First-principles data

| crystal | space group | case | theory | remark | ΔE_f [eV] |
|---|---|---|---|---|---|
| CuGaO₄Sn₂ | #12 | neutral V_O defect (next to 1 Cu, 2 Ga and 1 Sn), 32-atom cell, chemical potentials of the pure elements | r²SCAN | - | 4.38 |
| O₆PoPtSr | #149 | neutral Arᵢ defect, 27-atom cell, chemical potentials of the pure elements | LDA | doubtful: it includes the strain energy of another functional's geometry | 2.22 |
| Be₂O₇SiY₂ | #113 | neutral Be_Si defect, 48-atom cell, chemical potentials of the pure elements | HSE06 | doubtful: it includes the strain energy of another functional's geometry | 7.79 |
| Si₈TiV₂W | #3 | neutral v_V defect (10-fold site), 36-atom cell, chemical potentials of the pure elements | PBEsol | - | 3.20 |
| Y8C4Bi | C2/m | neutral C vacancy (site 1 of 2), 26-atom cell, from the pure elements | PBEsol | - | 0.96 |
| Cu₂NiSi | #119 | neutral Cu_Ni defect, 32-atom cell, chemical potentials of the pure elements | PET-OMat-S (machine-learned potential) | - | 0.58 |
| PtSe₃TeTi | #156 | neutral Se_Te defect, 24-atom cell, chemical potentials of the pure elements | MS-B86bl | doubtful: it includes the strain energy of another functional's geometry | -0.16 |
| CoGa₅ | #140 | neutral Bᵢ defect, supercell of 24 atoms, under cobalt-rich conditions | HSE06 | doubtful: it includes the strain energy of another functional's geometry | 1.52 |
| Al₇Ni₅Rh₂ | #10 | neutral Al_Ni defect (site 2 of 3), 28-atom cell, chemical potentials of the pure elements | SOGGA | - | 1.57 |
| PbSn3S4 | Pm | neutral Pb interstitial, 32-atom cell, from the pure elements | MS1 | doubtful: it includes the strain energy of another functional's geometry | 3.04 |
| CNNbTi | #99 | neutral V_Ti defect (next to 5 C and 1 N), 32-atom cell, chemical potentials of the pure elements | PBEsol | - | 5.35 |
| As₂CaCu₆ | #123 | neutral Asᵢ defect, 36-atom cell, chemical potentials of the pure elements | MACE-MPA-0 (machine-learned potential) | - | 1.10 |
| Ni3Si | I4/mmm | neutral Ni vacancy (site 1 of 3), 32-atom cell, Ni-rich | r²SCAN+rVV10 | doubtful: it includes the strain energy of another functional's geometry | 1.49 |
| AgCu₂Ni | #139 | neutral Hᵢ defect, 32-atom cell, chemical potentials of the pure elements | rev-vdW-DF2 | doubtful: it includes the strain energy of another functional's geometry | 0.31 |
| Au₄Ca₂Ga₃Sn | #115 | neutral V_Ca defect, 30-atom cell, chemical potentials of the pure elements | SevenNet-l3i5 (machine-learned potential) | - | 2.55 |
| N₃Nb₂Zr | #155 | neutral Zr_Nb defect (site 2 of 2), 48-atom cell, chemical potentials of the pure elements | r²SCAN | - | -1.07 |
| MgScAu2 | Fm-3m | neutral Mg-on-Au antisite, 64-atom cell, from the pure elements | HSE06 | doubtful: it includes the strain energy of another functional's geometry | 1.25 |
| BFe₆Ga₂ | #157 | neutral Fe_Ga defect, 27-atom cell, chemical potentials of the pure elements | optB88-vdW | doubtful: it includes the strain energy of another functional's geometry | 0.91 |
| B₂CoIr₅Mg₂ | #127 | neutral Hᵢ defect, 40-atom cell, chemical potentials of the pure elements | r²SCAN | - | 0.28 |
| ZrRuPdGa | I-4m2 | neutral Ru-on-Pd antisite, 32-atom cell, from the pure elements | PET-OMat-S (machine-learned potential) | - | 0.27 |
| Hf₂S₁₀TiZr₂ | #8 | neutral Hf_Zr defect (site 2 of 2), 30-atom cell, chemical potentials of the pure elements | OFR2 | doubtful: it includes the strain energy of another functional's geometry | -0.07 |
| AgCaH₆Rh | #216 | neutral V_H defect, 72-atom cell, chemical potentials of the pure elements | PBEsol | - | 1.14 |
| CdS₅SeZn₅ | #8 | neutral Se_S defect (site 3 of 5), 36-atom cell, chemical potentials of the pure elements | HSE06 | doubtful: it includes the strain energy of another functional's geometry | 0.24 |
| AsGa₄In₃Sb₆ | #8 | neutral V_Sb defect (site 4 of 6), 42-atom cell, chemical potentials of the pure elements | r²SCAN | doubtful: it includes the strain energy of another functional's geometry | 3.15 |
| RuIn2BiO8 | Cmmm | neutral In vacancy, 24-atom cell, from the pure elements | HSE06 | doubtful: it includes the strain energy of another functional's geometry | 8.02 |
| CaPd₃Sb₄Sr₂ | #115 | neutral V_Sb defect (site 2 of 3), 30-atom cell, chemical potentials of the pure elements | HSE06 | doubtful: it includes the strain energy of another functional's geometry | 0.90 |
| Hg₃SSeTe | #44 | neutral V_Hg defect (next to 2 S and 2 Se), 30-atom cell, chemical potentials of the pure elements | r²SCAN | doubtful | 2.06 |
| tantalum(IV) selenide | - | neutral Se_Ta defect in a sheet, supercell of 36 atoms, under selenium-rich conditions | r²SCAN | - | 0.55 |
| HfTa2C2 | Immm | neutral C interstitial, 35-atom cell, from the pure elements | HSE06 | doubtful: it includes the strain energy of another functional's geometry | -1.36 |
| HfNSc | #156 | neutral V_Hf defect, 27-atom cell, chemical potentials of the pure elements | r²SCAN+SOC | - | 3.25 |
| CaScGa | P4/nmm | neutral Ca vacancy, 24-atom cell, from the pure elements | HSE06 | doubtful: it includes the strain energy of another functional's geometry | 2.84 |
| Cs2LiTlCl6 | Fm-3m | neutral Cl vacancy, 30-atom cell, from the pure elements | MACE-MPA-0 (machine-learned potential) | - | 1.24 |